{"compound": "(0001)-oriented rhombohedral lanthanum oxyfluoride surface", "space_group": "R-3m, #166", "system": "13.4 Å film", "method": "HSE06@PBE", "E_vac − E_VBM [eV]": 6.72}
{"compound": "ordered Ba0.5Ca0.5SnO3", "space_group": "P4/mmm, #123", "method": "LDA", "a-axis lattice constant [Å]": 4.039, "unit cell dimension c [Å]": 8.067, "ρ_calc [g/cm³]": 6.444, "average nearest-neighbor distance ⟨d_NN⟩ [Å]": 2.173, "average distance between Ca and its 12 nearest neighbours [Å]": 2.814}
{"compound": "SnSi3", "space_group": "C2/m", "method": "LDA", "B_0 [GPa]": 80}
{"compound": "InLi2Mg", "space_group": "I4/mmm, #139", "method": "PBE", "mean atomic volume [Å^3/atom]": 18.9}